GGA-PBEsol gives randomly placed interstitial N atoms in Al in Fm-3m (5.8 per 100 lattice sites) a root mean square deviation (RMSD) of atomic positions from the lattice sites of 0.07 Å, a largest principal strain against the perfect crystal at equal volume (in any cell, uncertain by up to 2 points) of 0.4 % and a mean coordination number (CN) of an interstitial with Al atoms of 4.

GGA-PBEsol gives C atoms randomly occupying interstitial sites in nickel monosilicide (NiSi) in Pnma (12.0 defects per 100 lattice sites, starting position selected by DFT screening) (remark: the interstitials may not be on their most stable site; a cell changed shape, which a film might not allow; not fully relaxed) a root mean square deviation (RMSD) of atomic positions from the lattice sites of 0.29 Å, a largest principal strain against the perfect crystal at equal volume (in any cell, uncertain by up to 2 points) of 5.8 %, a mean coordination number (CN) of an interstitial with Si atoms of 2.8 and a mean coordination number (CN) of an interstitial with Ni atoms of 3.

GGA-PBEsol gives randomly placed interstitial O atoms in Al3Zr in I4/mmm (D023 structure, 2.9 per 100 lattice sites) a root mean square deviation (RMSD) of atomic positions from the lattice sites of 0.07 Å, a largest principal strain against the perfect crystal at equal volume (in any cell, uncertain by up to 2 points) of 0.9 %, a mean coordination number (CN) of an interstitial with Al atoms of 3 and a mean coordination number (CN) of an interstitial with Zr atoms of 1.

GGA-PBEsol predicts that random substitution of ruthenium by phosphorus in ruthenium (Ru) in P63/mmc (6.2 defects per 100 lattice sites) has a root mean square deviation (RMSD) of atomic positions from the lattice sites of 0.08 Å and a largest principal strain against the perfect crystal at equal volume (in any cell, uncertain by up to 2 points) of 0.3 %.

GGA-PBEsol gives N lattice sites left vacant at random in tantalum nitride (TaN) in P-6m2 (defect-to-lattice-site ratio 2.9:100, corresponding to 6% of the nitrogen positions) a root mean square deviation (RMSD) of atomic positions from the lattice sites of 0.01 Å and a largest principal strain against the perfect crystal at equal volume (in any cell, uncertain by up to 2 points) of 0.1 %.

GGA-PBEsol predicts that random substitution of nitrogen by chlorine in zirconium nitride (ZrN) in Fm-3m (defect-to-lattice-site ratio 12.0:100, corresponding to 24% of the nitrogen positions) has a root mean square deviation (RMSD) of atomic positions from the lattice sites of 0.24 Å and a largest principal strain against the perfect crystal at equal volume (in any cell, uncertain by up to 2 points) of 1.3 %.

GGA-PBEsol predicts that Si lattice sites left vacant at random in trimolybdenum silicide (Mo3Si) in Pm-3n (defect-to-lattice-site ratio 3.1:100, corresponding to 12% of the silicon positions) has a root mean square deviation (RMSD) of atomic positions from the lattice sites of 0.03 Å and a largest principal strain against the perfect crystal at equal volume (in any cell, uncertain by up to 2 points) of 0.1 %.

GGA-PBEsol gives randomly placed Li vacancies in Al3Li in Pm-3m (5.8 per 100 lattice sites, or 23% of the Li sites) a root mean square deviation (RMSD) of atomic positions from the lattice sites of 0.04 Å and a largest principal strain against the perfect crystal at equal volume (in any cell, uncertain by up to 2 points) of 0.2 %.

GGA-PBEsol gives random substitution of silicon by germanium in titanium disilicide (TiSi2) in Fddd (defect-to-lattice-site ratio 11.9:100, corresponding to 18% of the silicon positions) a root mean square deviation (RMSD) of atomic positions from the lattice sites of 0.04 Å and a largest principal strain against the perfect crystal at equal volume (in any cell, uncertain by up to 2 points) of 0.3 %.

GGA-PBEsol predicts that random substitution of cobalt by silicon in cobalt disilicide (CoSi2) in Fm-3m (defect-to-lattice-site ratio 2.9:100, corresponding to 9% of the cobalt positions) has a root mean square deviation (RMSD) of atomic positions from the lattice sites of 0.08 Å and a largest principal strain against the perfect crystal at equal volume (in any cell, uncertain by up to 2 points) of 0.3 %.

GGA-PBEsol gives randomly placed Si vacancies in Hf2Si in I4/mcm (6.2 per 100 lattice sites, or 19% of the Si sites) a root mean square deviation (RMSD) of atomic positions from the lattice sites of 0.05 Å and a largest principal strain against the perfect crystal at equal volume (in any cell, uncertain by up to 2 points) of 1.9 %.

GGA-PBEsol gives random substitution of nitrogen by chlorine in dimolybdenum nitride (Mo2N) in I41/amd (defect-to-lattice-site ratio 6.2:100, corresponding to 19% of the nitrogen positions) (remark: the perfect host distorts too; even the perfect host changes shape in PBEsol, so it may not keep this structure; a cell changed shape, which a film might not allow; not fully relaxed) a root mean square deviation (RMSD) of atomic positions from the lattice sites of 0.25 Å and a largest principal strain against the perfect crystal at equal volume (in any cell, uncertain by up to 2 points) of 3.5 %.

GGA-PBEsol predicts that Al lattice sites left vacant at random in AlIr in Pm-3m (defect-to-lattice-site ratio 6.1:100, corresponding to 12% of the aluminum positions) has a root mean square deviation (RMSD) of atomic positions from the lattice sites of 0.06 Å and a largest principal strain against the perfect crystal at equal volume (in any cell, uncertain by up to 2 points) of 0.2 %.

GGA-PBEsol predicts that randomly placed interstitial N atoms in Rh in Fm-3m (2.9 per 100 lattice sites) has a root mean square deviation (RMSD) of atomic positions from the lattice sites of 0.05 Å, a largest principal strain against the perfect crystal at equal volume (in any cell, uncertain by up to 2 points) of 0.1 % and a mean coordination number (CN) of an interstitial with Rh atoms of 6.

GGA-PBEsol gives chemical (antisite) disorder in ruthenium aluminide (RuAl) in Pm-3m (degree of long-range order η = 0.75, 1 for perfect order, 0 for a random alloy) a root mean square deviation (RMSD) of atomic positions from the lattice sites of 0.13 Å and a largest principal strain against the perfect crystal at equal volume (in any cell, uncertain by up to 2 points) of 0.4 %.

GGA-PBEsol predicts that randomly placed Cl atoms on N sites in W2N in I41/amd (12.0 per 100 lattice sites, or 36% of the N sites) (remark: the lattice partly rebuilt itself on relaxing; a cell changed shape, which a film might not allow; not fully relaxed) has a root mean square deviation (RMSD) of atomic positions from the lattice sites of 0.83 Å and a largest principal strain against the perfect crystal at equal volume (in any cell, uncertain by up to 2 points) of 12.3 %.